DFT results

When AlCu4Zn(0 1 0) surface (C2/m) (film thickness 7.0 Å) is calculated with r2SCAN+D3(BJ) (remark: doubtful), the near-Fermi-level density of states (DOS, window half-width ≈ 0.2 eV) is 0.364 states/eV per atom. We ran HSE on Ni substituting for Pt in CoPt3 (Pm-3m) (1 in 24) (remark: doubtful) and found that its cell spin magnetic moment is 25.52 Bohr magnetons.